1. BiAsSe3 (space group R3m, No. 160), pressure: 3 GPa: BLYP+D3(BJ) computed smallest valence-to-conduction band gap at the same k-point 0.198 eV
2. CdO (space group Fm-3m, No. 225), (110)-plane biaxial strain: -1.5%: PET-OMAD-S (machine-learned potential) energy difference ΔE with respect to the unstrained lattice 3.629 meV/atom, mean biaxial stress (tension positive) -2.998 GPa